DFT results

TaIrSi (space group Pnma), (110) surface, 8.1 Å film
functional: LDA
remark: doubtful: it includes the strain energy of another functional's geometry
E_surf: 3.39 J m⁻²

CoNiCu2 (space group R-3m), (11-20) surface, 7.4 Å film
functional: TM
remark: doubtful: it includes the strain energy of another functional's geometry
E_surf: 2.68 J m⁻²

rhombohedral InMg5 (space group R32, rhombohedral), (10-10) surface, film thickness 6.3 Å
functional: PBEsol
E_surf: 0.77 J m⁻²

Hf2TiN3 (space group P21/m), (100) surface, 10.8 Å film
functional: PBEsol
E_surf: 2.86 J m⁻²

orthorhombic TlK2Br3 (space group Immm, orthorhombic), (0 0 1) surface, film thickness 7.0 Å
functional: PBEsol
E_surf: 0.24 J m⁻²

hexagonal Mn (space group P63/mmc, hexagonal), (0001) surface, film thickness 4.0 Å
functional: HSE06
remark: doubtful: it includes the strain energy of another functional's geometry
E_surf: 2.94 J m⁻²

trigonal ZnCuTe2 (space group P3m1, trigonal), (11-20) surface, film thickness 4.1 Å
functional: r²SCAN
E_surf: 0.34 J m⁻²

Sc4IrCo2 (space group R-3m), (10-11) surface, 11.2 Å film
functional: PET-OMat-S (machine-learned potential)
E_surf: 1.37 J m⁻²

Zr2Pt2GaBi (space group I-42d), (110) surface, 6.7 Å film
functional: HSEsol+SOC
remark: doubtful: it includes the strain energy of another functional's geometry
E_surf: 1.85 J m⁻²

cubic WSTe (space group F-43m, cubic), (1 1 0) surface, film thickness 9.0 Å
functional: PBEsol
E_surf: 1.08 J m⁻²

rhombohedral GaGeSb (space group R-3m, rhombohedral), (11-20) surface, film thickness 8.4 Å
functional: HSE12
remark: doubtful: it includes the strain energy of another functional's geometry
E_surf: 0.75 J m⁻²

Ti3Ta (space group Imm2), (100) surface, 8.4 Å film
functional: SOGGA
remark: doubtful: it includes the strain energy of another functional's geometry
E_surf: 2.34 J m⁻²

hexagonal Al6RuSi2 (space group P-62m, hexagonal), (10-10) surface, film thickness 11.7 Å
functional: r2SCAN+SOC
E_surf: 0.80 J m⁻²

rock-salt ScSe (space group Fm-3m), (110) surface, 15.3 Å film
functional: r2SCAN+D3(BJ)
E_surf: 1.13 J m⁻²

tetragonal Ru2WTi3 (space group P4/mmm, tetragonal), (1 1 0) surface, film thickness 6.5 Å
functional: r2SCAN+SOC
remark: doubtful: it includes the strain energy of another functional's geometry
E_surf: 2.87 J m⁻²

orthorhombic Nb2CN (space group Imm2, orthorhombic), (1 0 0) surface, film thickness 7.4 Å
functional: r²SCAN
E_surf: 2.87 J m⁻²

monoclinic Cd5SSe2Te2 (space group Cm, monoclinic), (0 1 0) surface, film thickness 8.8 Å
functional: PET-MAD-S 1.6 (machine-learned potential)
E_surf: 0.32 J m⁻²

tetragonal GaRhV2 (space group I4/mmm, tetragonal), (1 0 0) surface, film thickness 10.3 Å
functional: PET-OMat-S (machine-learned potential)
E_surf: 2.02 J m⁻²

μ-Ni6Ta7, (10-11) surface, film thickness 12.5 Å
functional: r2SCAN+rVV10
E_surf: 3.36 J m⁻²

tetragonal AlZnY2 (space group P4/mmm, tetragonal), (1 1 0) surface, film thickness 7.5 Å
functional: WC
remark: doubtful: it includes the strain energy of another functional's geometry
E_surf: 1.36 J m⁻²

Pd5Ag3 (space group Fmmm), (110) surface, 9.1 Å film
functional: HSE06
remark: doubtful: it includes the strain energy of another functional's geometry
E_surf: 1.08 J m⁻²

rhombohedral Al2In2BAs5 (space group R3m, rhombohedral), (11-20) surface, film thickness 6.0 Å
functional: HISS
remark: doubtful: it includes the strain energy of another functional's geometry
E_surf: 0.52 J m⁻²

trigonal BiIn2NiPd (space group P3m1, trigonal), (11-20) surface, film thickness 6.7 Å
functional: r²SCAN
E_surf: 0.70 J m⁻²

RhNiAl2 (space group Fm-3m), (110) surface, 12.4 Å film
functional: HSE06
remark: doubtful: it includes the strain energy of another functional's geometry
E_surf: 1.63 J m⁻²

monoclinic Zn2Hg3Se2Te3 (space group Cm, monoclinic), (0 1 0) surface, film thickness 8.7 Å
functional: Stillinger-Weber (force field)
E_surf: 0.54 J m⁻²

monoclinic AlIn2F6 (space group C2/m, monoclinic), (0 1 0) surface, film thickness 10.8 Å
functional: r²SCAN
E_surf: 0.27 J m⁻²

tetragonal Al2CuAsSe2 (space group I-4m2, tetragonal), (1 0 0) surface, film thickness 9.9 Å
functional: PET-OMat-S (machine-learned potential)
E_surf: 0.53 J m⁻²

trigonal SnLaSbO6 (space group P312, trigonal), (11-20) surface, film thickness 10.7 Å
functional: r²SCAN
E_surf: 1.40 J m⁻²

tetragonal SnHg2Rb2I4 (space group I4/mmm, tetragonal), (1 0 1) surface, film thickness 18.8 Å
functional: PBEsol
E_surf: 0.09 J m⁻²

CrAl (space group P4/nmm), (110) surface, 12.6 Å film
functional: HSEsol
remark: doubtful: it includes the strain energy of another functional's geometry
E_surf: 2.23 J m⁻²

YPdNiIn (space group F-43m), (110) surface, 4.6 Å film
functional: PBEsol
E_surf: 1.08 J m⁻²

orthorhombic Co4IrFe (space group Pmmm, orthorhombic), (1 1 0) surface, film thickness 4.1 Å
functional: HSE06
remark: not the ground state; doubtful: it includes the strain energy of another functional's geometry
E_surf: 2.10 J m⁻²